Simulation summary

Ta(110) (clean surface), ordered monolayer of the amine C6H7N (R-NH2 → RNH2*, R = phenyl), 4.35 molecules per square nanometre, with 2 in the computational cell; optB88-vdW on rev-vdW-DF2 geometries (remark: this kind of calculation missed its lab check; such changes were mostly too negative; noisy by about 0.05 eV; not every molecule is bonded to the surface; a ring has leant over, and binds through its carbons); work-function modification Δϕ due to the coating: -1.71 eV
Si(111), with one OH on each top Si atom, ordered monolayer of the aminosilane C8H21NSi (O-H* + R-SiMe2(NMe2) → O-SiMe2R* + HNMe2, R = butyl), 2.61 molecules per square nanometre, with 1 in the computational cell; rev-vdW-DF2 (remark: this kind of calculation missed its lab check; such changes were mostly too negative); work function change upon coating (vacuum level shift, no band bending): -0.18 eV
bare rutile TiO2(110), ordered monolayer of the carboxylic acid C13H10O2 (R-COOH → RCOO* + H*, R = biphenyl-4-yl, H* on a surface anion), 3.49 molecules per nm², 2 per cell; BEEF-vdW on rev-vdW-DF2 geometries (remark: this kind of calculation missed its lab check; sensitive to the slab's thickness; such changes were mostly too negative); work function change upon coating (vacuum level shift, no band bending): -1.63 eV
bare Ir(111), ordered monolayer of the alkyne C12H5F17 (R-C≡CH → RCC* + ½ H2, R = 1H,1H,2H,2H-perfluorodecyl), 2.62 molecules per nm², 1 per cell; BEEF-vdW on rev-vdW-DF2 geometries (remark: this kind of calculation missed its lab check; such changes were mostly too negative); work-function modification Δϕ due to the coating: -0.50 eV
clean GaN(10-10) surface, ordered monolayer of the phosphonic acid C4H11O3P (R-PO(OH)2 → RPO3H* + H*, R = butyl, H* on a surface anion), 2.43 molecules per square nanometre, with 2 in the computational cell; BEEF-vdW on rev-vdW-DF2 geometries (remark: this kind of calculation missed its lab check; such changes were mostly too negative; protons moved, so the layer isn't quite the equation's product); work function change upon coating (vacuum level shift, no band bending): 0.68 eV
Al(111) (clean surface), ordered monolayer of the phosphonic acid C7H9O3P (R-PO(OH)2 → RPO3H* + ½ H2, R = benzyl), 4.84 molecules per square nanometre, with 2 in the computational cell; rev-vdW-DF2 (remark: this kind of calculation missed its lab check; such changes were mostly too negative; a thicker slab binds a little more weakly); work-function modification Δϕ due to the coating: -1.69 eV
Rh(111) (clean surface), ordered monolayer of the alkyne C14H26 (R-C≡CH → RCC* + ½ H2, R = dodecyl), 4.6 molecules per square nanometre, with 2 in the computational cell; optB88-vdW on rev-vdW-DF2 geometries (remark: this kind of calculation missed its lab check; such changes were mostly too negative; noisy by about 0.05 eV); work-function modification Δϕ due to the coating: -1.43 eV
clean TiC(100) surface, ordered monolayer of the amine C12H27N (R-NH2 → RNH2*, R = dodecyl), 4.29 molecules per square nanometre, with 2 in the computational cell; rev-vdW-DF2 (remark: this kind of calculation missed its lab check; such changes were mostly too negative); work-function modification Δϕ due to the coating: -2.30 eV
Mo(110) (clean surface), ordered monolayer of the alcohol C8H18O (R-OH → RO* + ½ H2, R = octyl), 3.58 molecules per square nanometre, with 1 in the computational cell; r²SCAN+rVV10 on rev-vdW-DF2 geometries (remark: this kind of calculation missed its lab check; such changes were mostly too negative); work-function modification Δϕ due to the coating: -1.73 eV
Co(0001) (clean surface), ordered monolayer of the amine C10H6F17N (R-NH2 → RNH2*, R = 1H,1H,2H,2H-perfluorodecyl), 3.81 molecules per square nanometre, with 2 in the computational cell; r²SCAN+rVV10 on rev-vdW-DF2 geometries (remark: this kind of calculation missed its lab check; such changes were mostly too negative); work-function modification Δϕ due to the coating: -1.65 eV
Re(0001) (clean surface), ordered monolayer of the phosphonic acid C8H19O3P (R-PO(OH)2 → RPO3H* + ½ H2, R = octyl), 5.08 molecules per square nanometre, with 1 in the computational cell; BEEF-vdW on rev-vdW-DF2 geometries (remark: this kind of calculation missed its lab check; such changes were mostly too negative); work-function modification Δϕ due to the coating: -2.59 eV
pristine Ta-terminated θ-TaN (0001) surface, ordered monolayer of the phosphonic acid C18H39O3P (R-PO(OH)2 → RPO3H* + ½ H2, R = octadecyl), 3.84 molecules per square nanometre, with 2 in the computational cell; optB88-vdW on rev-vdW-DF2 geometries (remark: this kind of calculation missed its lab check; such changes were mostly too negative; noisy by about 0.05 eV; a head's P has sunk onto the metal, so it's no plain phosphonate; a packing that reacted further is lower, so the layer may not last; a proton has passed between the heads, so the equation gives their average form); work-function modification Δϕ due to the coating: -2.10 eV
clean Cu2O(111) surface, ordered monolayer of the carboxylic acid C12H25NO2 (R-COOH → RCOO* + H*, R = 11-aminoundecyl, H* on a surface anion), 3.23 molecules per square nanometre, with 1 in the computational cell; optB88-vdW on rev-vdW-DF2 geometries (remark: this kind of calculation missed its lab check; such changes were mostly too negative; a non-stoichiometric surface may be more stable; protons moved, so the layer isn't quite the equation's product; includes a rearrangement of the surface); work function change upon coating (vacuum level shift, no band bending): -2.15 eV
uncoated beta-Ga2O3(010), ordered monolayer of the carboxylic acid C5H10O2 (R-COOH → RCOO* + H*, R = butyl, H* on a surface anion), 1.46 molecules per square nanometre, with 1 in the computational cell; rev-vdW-DF2 (remark: this kind of calculation missed its lab check; such changes were mostly too negative); work function change upon coating (vacuum level shift, no band bending): -1.38 eV
Au(111) (clean surface), ordered monolayer of the thiol C11H24OS (R-SH → RS* + ½ H2, R = 11-hydroxyundecyl), 3.92 molecules per square nanometre, with 2 in the computational cell; BEEF-vdW on rev-vdW-DF2 geometries (remark: this kind of calculation missed its lab check; without the metal adatoms that real thiolates bind; such changes were mostly too negative; without the herringbone reconstruction); work-function modification Δϕ due to the coating: -0.97 eV
bare tetragonal SrTiO3(001), TiO2-ended, ordered monolayer of the carboxylic acid C11H5F17O2 (R-COOH → RCOO* + H*, R = 1H,1H,2H,2H-perfluorodecyl, H* on a surface anion), 1.65 molecules per square nanometre, with 1 in the computational cell; optB88-vdW on rev-vdW-DF2 geometries (remark: this kind of calculation missed its lab check; such changes were mostly too negative); work function change upon coating (vacuum level shift, no band bending): -0.67 eV
bare Cu(100), ordered monolayer of the carboxylic acid C12H22O2 (R-COOH → RCOO* + ½ H2, R = undec-10-enyl), 3.94 molecules per nm², 1 per cell; optB88-vdW on rev-vdW-DF2 geometries (remark: this kind of calculation missed its lab check; such changes were mostly too negative; noisy by about 0.05 eV); work-function modification Δϕ due to the coating: -0.47 eV
Ag(111) (clean surface), ordered monolayer of the amine C8H19N (R-NH2 → RNH2*, R = octyl), 5.56 molecules per square nanometre, with 2 in the computational cell; rev-vdW-DF2 (remark: this kind of calculation missed its lab check; such changes were mostly too negative; not every molecule is bonded to the surface); work-function modification Δϕ due to the coating: -1.79 eV
bare β-Mo2N(001), ordered monolayer of the thiol C18H38S (R-SH → RS* + ½ H2, R = octadecyl), 5.54 molecules per nm², 1 per cell; optB88-vdW on rev-vdW-DF2 geometries (remark: this kind of calculation missed its lab check; r2SCAN+rVV10's magnetism here may be an artefact; such changes were mostly too negative; noisy by about 0.05 eV); work-function modification Δϕ due to the coating: -0.67 eV
bare W(110), ordered monolayer of the sulfonic acid C18H38O3S (R-SO3H → RSO3* + ½ H2, R = octadecyl), 4.72 molecules per nm², 1 per cell; rev-vdW-DF2 (remark: this kind of calculation missed its lab check; such changes were mostly too negative; its size may be too small, as electrons may leak into the layer); work-function modification Δϕ due to the coating: -3.45 eV
clean AlN(10-10) surface, ordered monolayer of the phosphonic acid C10H6F17O3P (R-PO(OH)2 → RPO3H* + H*, R = 1H,1H,2H,2H-perfluorodecyl, H* on a surface anion), 2.16 molecules per square nanometre, with 1 in the computational cell; rev-vdW-DF2 (remark: this kind of calculation missed its lab check; such changes were mostly too negative; protons moved, so the layer isn't quite the equation's product); work function change upon coating (vacuum level shift, no band bending): 1.35 eV
bare wurtzite ZnO(10-10), ordered monolayer of the carboxylic acid C8H8O2 (R-COOH → RCOO* + H*, R = benzyl, H* on a surface anion), 3.98 molecules per nm², 2 per cell; rev-vdW-DF2 (remark: this kind of calculation missed its lab check; such changes were mostly too negative); work function change upon coating (vacuum level shift, no band bending): -0.43 eV
uncovered (110) surface of SnO2 with the rutile structure, ordered monolayer of the amine C12H27N (R-NH2 → RNH2*, R = dodecyl), 4.66 molecules per square nanometre, with 2 in the computational cell; r²SCAN+rVV10 on rev-vdW-DF2 geometries (remark: this kind of calculation missed its lab check; sensitive to the slab's thickness; such changes were mostly too negative; not every molecule is bonded to the surface); work function change upon coating (vacuum level shift, no band bending): -2.43 eV
bare W2N(001) crystallizing in the tetragonal β-Mo2N type, ordered monolayer of the thiol C8H18S (R-SH → RS* + ½ H2, R = octyl), 3.64 molecules per square nanometre, with 2 in the computational cell; BEEF-vdW on rev-vdW-DF2 geometries (remark: this kind of calculation missed its lab check; such changes were mostly too negative); work-function modification Δϕ due to the coating: -0.76 eV
clean RuO2(110) surface, ordered monolayer of the amine C6H7N (R-NH2 → RNH2*, R = phenyl), 2.55 molecules per square nanometre, with 1 in the computational cell; BEEF-vdW on rev-vdW-DF2 geometries (remark: this kind of calculation missed its lab check; r2SCAN+rVV10's magnetism here may be an artefact; such changes were mostly too negative; without spin, though the layer may be magnetic); work-function modification Δϕ due to the coating: -1.41 eV
clean NiAl(110) surface, ordered monolayer of the phosphonic acid C11H25O3P (R-PO(OH)2 → RPO3H* + ½ H2, R = undecyl), 3.46 molecules per square nanometre, with 2 in the computational cell; optB88-vdW on rev-vdW-DF2 geometries (remark: this kind of calculation missed its lab check; such changes were mostly too negative; noisy by about 0.05 eV); work-function modification Δϕ due to the coating: -1.68 eV
uncovered (110) surface of GeO2 with the rutile structure, ordered monolayer of the alcohol C4H10O (R-OH → RO* + H*, R = butyl, H* on a surface anion), 3.74 molecules per square nanometre, with 2 in the computational cell; rev-vdW-DF2 (remark: this kind of calculation missed its lab check; sensitive to the slab's thickness; such changes were mostly too negative; protons moved, so the layer isn't quite the equation's product); work function change upon coating (vacuum level shift, no band bending): -2.28 eV
bare monoclinic ZrO2(-111), ordered monolayer of the carboxylic acid C12H22O2 (R-COOH → RCOO* + H*, R = undec-10-enyl, H* on a surface anion), 4.51 molecules per nm², 2 per cell; optB88-vdW on rev-vdW-DF2 geometries (remark: this kind of calculation missed its lab check; such changes were mostly too negative); work function change upon coating (vacuum level shift, no band bending): -1.01 eV
bare hexagonal La2O3(0001), ordered monolayer of the sulfonic acid C10H5F17O3S (R-SO3H → RSO3* + H*, R = 1H,1H,2H,2H-perfluorodecyl, H* on a surface anion), 2.99 molecules per square nanometre, with 2 in the computational cell; optB88-vdW on rev-vdW-DF2 geometries (remark: this kind of calculation missed its lab check; such changes were mostly too negative; includes a rearrangement of the surface); work function change upon coating (vacuum level shift, no band bending): -0.47 eV
Pt(111) (clean surface), ordered monolayer of the amine C10H6F17N (R-NH2 → RNH2*, R = 1H,1H,2H,2H-perfluorodecyl), 3 molecules per square nanometre, with 1 in the computational cell; BEEF-vdW on rev-vdW-DF2 geometries (remark: this kind of calculation missed its lab check; such changes were mostly too negative); work-function modification Δϕ due to the coating: -1.24 eV
Ni(111) (clean surface), ordered monolayer of the amine C12H27N (R-NH2 → RNH2*, R = dodecyl), 4.81 molecules per square nanometre, with 1 in the computational cell; optB88-vdW on rev-vdW-DF2 geometries (remark: this kind of calculation missed its lab check; such changes were mostly too negative; noisy by about 0.05 eV); work-function modification Δϕ due to the coating: -3.15 eV
bare RuAl(110), ordered monolayer of the phosphonic acid C12H11O3P (R-PO(OH)2 → RPO3H* + ½ H2, R = biphenyl-4-yl), 3.19 molecules per nm², 2 per cell; BEEF-vdW on rev-vdW-DF2 geometries (remark: this kind of calculation missed its lab check; r2SCAN+rVV10's magnetism here may be an artefact; such changes were mostly too negative); work-function modification Δϕ due to the coating: -1.59 eV